Formula	Space group	Case	Functional	Remark	E_surf [J/m2]	experimental value
anatase HfO₂	I4₁/amd, tetragonal	(001) slab, 13.2 Å thick	r2SCAN	doubtful: it includes the strain energy of another functional's geometry	1.50	-
Sb₂Te₃	Immm, orthorhombic	(010) slab, 12.5 Å thick	PBE+D3(BJ)	doubtful: it includes the strain energy of another functional's geometry	0.47	-
2H-Au	-	(0001) slab, 17.1 Å thick	SevenNet-0 (machine-learned potential)	-	0.69	Au (Fm-3m): mean surface energy 1.35 J/m² (solid-vapor interface)
β-PtI2	P21/c	(001) surface, 13.4 Å film	PBEsol	-	0.46	-